| compound | case | theory | remark | E$_B$(Zn 2p3/2) (adsorbate-free surface E$_{vac}$ = 0, calibrated to one experimental line) [eV] |
|---|---|---|---|---|
| hydroxyl-terminated wurtzite ZnO(0001) with bridging OH at a surface density of 5.6 nm⁻² | surface Zn atom (bonded to 3 O, and to N of the adsorbate; 1.2 Å below the adsorbate-free surface's top heavy atom; one of 2 alike) beside the adsorbed product of the step O-H* + Sn(tBu)(NMe2)3 → O-Sn(tBu)(NMe2)2* + HNMe2, coverage = 0.92/nm2 | r2SCAN ΔSCF on r2SCAN+rVV10 geometries | its lab check passed, but had no case like this; the slab has an unscreened polarization field; the slab's own field lowers the top's lines by roughly 0.2 eV against the substrate's; its calibration, in a metal, may not carry over; the product may have lower forms | 1024.16 |